monoclinic AgO5TeV in No. 14, (010) facet, top layer Ag (out of AgO), then O (out of AgO), O, V, O, Te, O and O, from the bulk band edges by r2SCAN meta-GGA => ionization energy 6.41 eV
monoclinic Cd2HgSe3 in No. 9 by r2SCAN+rVV10 with HSE06 band edges => p type limit above valence band -0.13 eV, n type limit below conduction band -0.64 eV
tetragonal Ag2AlInSe4 in No. 82, antisite Ag on the In sublattice (Ag_In), in the growth regime where the defect forms most readily by r2SCAN+rVV10 with HSE06 band edges (remark: further charges may be stable) => formation energy with Fermi level at valence band top (charge -1) 1.82 eV, formation energy with Fermi level at valence band top (charge -2) 3.01 eV
monoclinic Cu2S5Sr2Zr in No. 12, (31-1) facet, top layer Cu, then SrS by r2SCAN meta-GGA => tensile surface stress averaged over directions 0.7 N/m